(100)-oriented tetragonal STl surface [No. 140], 7.7 Å slab
functional: r²SCAN+rVV10
calculated smallest direct gap: 1.778 eV
measured: STl (STl II, α-NaFeO2 type, R-3m): optical gap 1.0 eV (298 K, metastable high-pressure phase, measured at ambient pressure; approximate, ±0.1 eV, optical absorption)

Ti2TaMoAl8 [Pmm2], Fe substituting for Al (site 3 of 8), 1 in 16
functional: PBEsol
lattice constant a: 3.820 Å
lattice constant b: 3.980 Å
lattice constant c: 12.01 Å
mean distance from the doped site to its 12 nearest neighbours: 2.752 Å
change in volume per atom: -1.401 %

ClIPb [No. 156]
functional: HSE12
calculated smallest direct gap: 3.721 eV

SrAsH [P21/m], (110) surface, 15.8 Å film
functional: HSE06
calculated band gap: 1.43 eV

Sc₄SeTe₄ [No. 12], P-for-Te substitution (P(Te)) (5-fold site), on 1 of 12 sublattice sites
functional: PBEsol
substitution energy: -0.17 eV

Cu₂HgSSe₃Sn [No. 8], Ga-for-Sn substitution (Ga(Sn)), on 1 of 4 sublattice sites
functional: r²SCAN+D3(BJ)-ATM
substitution energy: -0.62 eV

SSe₅Zr₃ [No. 156], neutral vacancy on the S sublattice (V(S)), 36-atom supercell, elemental reference states
functional: r²SCAN+rVV10
formation energy: 4.32 eV

RhCu4Al5 [P4/m]
functional: r²SCAN
lattice constant a: 6.581 Å
lattice constant c: 2.994 Å
density: 6.301 g/cm³
mean distance to the nearest neighbour: 2.551 Å
shortest distance between two atoms: 2.550 Å

As₃Mo₂ [No. 11]
functional: TM
remark: doubtful: it includes the strain energy of another functional's geometry
formation energy: -0.27 eV/atom

AlCoMn₂ [No. 216], Si-for-Al substitution (Si(Al)), on 1 of 8 sublattice sites
functional: r²SCAN
lattice constant a: 5.901 Å
mean distance from the doped site to its 8 nearest neighbours: 2.499 Å
change in volume per atom: -0.288 %

ordered Ta₀.₈Nb₀.₂N [No. 8], Hf-for-Ta substitution (Hf(Ta)) (site 3 of 4), on 1 of 12 sublattice sites
functional: AM05
remark: doubtful: it includes the strain energy of another functional's geometry
substitution energy: -0.30 eV

Ca₂In₃Pd₂, (110) surface slab, film thickness ~8 Å, plane indexed on the ordered lattice, Ba replacing the outermost Ca atoms
functional: LDA
work function: 2.57 eV

(100)-oriented ordered Mg₀.₆Hg₀.₄Se surface [No. 119], 8.5 Å slab
functional: HISS
electron affinity: 4.10 eV

ordered Ba₀.₇₅Ca₀.₂₅ [No. 123], neutral Ba-on-Ca antisite (Ba(Ca)), calculated in a cell of 32 atoms
functional: PBEsol
density of states within about 0.4 eV of the Fermi level: 1.482 states/eV per atom

CuNiPdSn [No. 119]
functional: r²SCAN+rVV10
density of states within about 0.4 eV of the Fermi level: 0.420 states/eV per atom

K2CdP2O7 [C2/c], F substituting for O (site 3 of 4), 1 in 14
functional: HSE06
calculated widest gap near the Fermi level: 4.023 eV
calculated gap between filled and empty levels: 0.000 eV

(100)-oriented CdHg₂S₃ surface [No. 36], 12.4 Å slab
functional: r²SCAN
surface energy: 0.20 J/m2

Y2Pt4InAl [P-3m1]
functional: HSE06
density of states within about 0.2 eV of the Fermi level: 0.460 states/eV per atom

S₆Sn₂Zr [No. 162], 2D sheet, 3-layer-thick film
functional: HISS+SOC
calculated band gap: 2.17 eV

CuHO₅SeTl [No. 11], Sn-for-Tl substitution (Sn(Tl)), on 1 of 4 sublattice sites
functional: rVV10
remark: not the ground state
mean distance from the doped site to its 8 nearest neighbours: 2.700 Å
change in volume per atom: -0.287 %

Al₄GaIn₃Sb₈ [No. 6]
functional: r²SCAN
formation energy: -0.23 eV/atom

Ni₆SiV [No. 123]
functional: PET-OMat-S (machine-learned potential)
bulk modulus: 212 GPa

Cu₂LaLuO₆ [No. 155]
functional: WC
remark: doubtful: it includes the strain energy of another functional's geometry
energy of mixing from LaCuO3 and LuCuO3 in the R-3c structure: 15.65 meV/atom

AlNTi₂ [No. 194], Bi-for-Ti substitution (Bi(Ti)), on 1 of 16 sublattice sites
functional: r²SCAN+SOC
density of states within about 0.4 eV of the Fermi level: 0.442 states/eV per atom